Simulation summary

- Ru₂CaSiP in Fmm2, orthorhombic: mBEEF calculated energy gap 0.00 eV
- RhIrMg₄Ge₂ in P-6m2, hexagonal, (11-20)-oriented surface, 8.5-Å-thick slab: PBEsol surface energy 1.30 J/m²
- Co₃RuNb₂ in P6₃/mmc, hexagonal, (10-10)-oriented surface, 8.2-Å-thick slab: PET-OMat-S (machine-learned potential) surface energy 2.44 J/m²
- L21 AlFeCo₂, antimony-for-iron substitution, 1-in-8 replacement: r²SCAN+rVV10 (remark: doubtful) D(E) averaged from about 0.4 eV below to about 0.4 eV above EF 0.306 states/eV per atom, spin polarization around the Fermi energy 24.54 %
- Au₂PdHf in Pmmn, orthorhombic, neutral hafnium-on-gold antisite defect, pure-element reservoirs, 32-atom supercell: r²SCAN+rVV10+SOC (remark: doubtful: it includes the strain energy of another functional's geometry) ΔEf 0.71 eV
- A15 V3Pt in Pm-3n, W substituting for Pt, 1 in 8: r2SCAN substitution energy E_sub 1.21 eV
- ZnCu₂GeTe₄ in I-4, tetragonal, gallium-for-zinc substitution, 1-in-4 replacement: r2SCAN calculated energy gap between occupied and unoccupied states 0.000 eV
- Ta₄Co₂PdSe₁₂, neutral cobalt-on-selenium antisite defect (site 3 of 6) in a sheet, 38-atom simulation cell: PBEsol E_vac − EF 5.04 eV
- PtFe₃ in R-3m, rhombohedral, (0001)-oriented surface, 4.3-Å-thick slab: PBEsol nearest-neighbor distance averaged over all atoms 2.354 Å, geometric slab thickness excluding atomic radii 3.444 Å, shortest interatomic distance 2.264 Å
- NiSrGe₃ in I4mm, tetragonal, (100)-oriented surface, 6.5-Å-thick slab: PBEsol E_vac − EF 3.92 eV
- 3R graphite (C), chlorine on a lattice site, 1-in-64 replacement: r²SCAN+rVV10 (remark: doubtful: the cell's symmetry or starting geometry may have kept it from a lower structure) substitution energy E_sub 8.31 eV
- SnGaMn, (001)-oriented slab, roughly 12 Å in thickness, outermost Sn sites occupied by In: TASK (remark: doubtful) E_vac − EF 4.22 eV
- Al₂NiCoMn₄ in P-4m2, tetragonal: r2SCAN D(E) averaged from about 0.4 eV below to about 0.4 eV above EF 0.839 states/eV per atom, spin polarization around the Fermi energy -55.05 %, largest on-site spin moment 3.518 μ_B
- Sn₃Mo₂Te₁₀ in C2/m, monoclinic: PBEsol+DMFT largest screened d-shell local moment in the paramagnetic phase 0.422 μ_B, maximum equal-time d-shell moment 1.876 μ_B, m*/m_band 1.201
- Ge3N4 in I41/amd, Fe substituting for Ge (4-fold site), 1 in 12: vdW-DF2 substitution energy E_sub 1.13 eV
- AlB2-type YB2 in P6/mmm, Ti substituting for Y, 1 in 8: MACE-MPA-0 (machine-learned potential) substitution energy E_sub -0.42 eV